First-principles data

GLLB-SC predicts that ordered CuIn0.5Al0.5Se2 [P-3m1] (uniaxial ε_[11-20] = +2.25%, ε_⊥ = 0) has a m_e* of 0.15 m_e.
PBE predicts that ordered Mg0.25Zn0.75S [Pmm2] has an ε(0) of 8.7.
PBE+D3(BJ) gives AlBSb2 [P-6m2] a density ρ of 4.010 g/cm^3, a mean NN distance of 2.393 Å, a lattice parameter a of 4.145 Å and an average Sb-site bond length (3 nearest neighbors) of 2.393 Å.
SevenNet-l3i5 (machine-learned potential) predicts that BaPbZr2O6 [P4/mmm] has a polycrystalline shear modulus in the Voigt-Reuss-Hill approximation of 76.61 GPa, a polycrystalline Young's modulus (Hill) of 196.2 GPa, a c11 of 283.7 GPa, a c12 of 83.44 GPa, a c13 of 79.76 GPa and a c33 of 289.6 GPa.
PBEsol gives Al3Ta3N8 [Pm] ((001) biaxial strain, ε = +0.75%) a lattice parameter a of 7.953 Å, a lattice parameter b of 3.329 Å, a length of lattice vector c of 7.942 Å, a density ρ of 6.525 g/cm^3, a mean NN distance of 1.902 Å and a minimum first-shell distance around N of 1.847 Å.
PBEsol predicts that PbHgSeTe [R3m] has a density of states within about 0.2 eV of the Fermi energy of 0.292 states/eV per atom, a Fermi velocity averaged over the Fermi surface of 5.903 10⁵ m/s, a polycrystalline shear modulus in the Voigt-Reuss-Hill approximation of 11.17 GPa, a polycrystalline Young's modulus (Hill) of 31.15 GPa, a c11 of 63.53 GPa and a c12 of 43.40 GPa.
MACE-MPA-0 (machine-learned potential) predicts that CuCd4As3 [P-6m2] (at 6 gigapascals) has an atomic volume of 20.2 A^3/atom.
PBE gives Ca2ZrTeO6 [C2/m] a theoretical direct band gap of 2.090 eV.
LAK gives ordered Si0.5Ge0.5 [P-3m1] ((0001) biaxial strain, ε = +3%) an atomic volume of 23.4 A^3/atom.
rev-vdW-DF2 predicts that PtSSe [Cm] has a density of states within about 0.4 eV of the Fermi energy of 0.150 states/eV per atom.
PET-OMAD-S (machine-learned potential) predicts that hexagonal lithium zinc antimonide [P6_3mc] has an atomic volume of 19.7 A^3/atom.
PBE gives ordered Hf0.75Zr0.25O2 [P-4m2] ((001) plane strained biaxially by -3%, remaining dimensions unchanged) a mean NN distance of 2.053 Å and a distance from oxygen to the furthest atom in its first coordination sphere of 2.054 Å.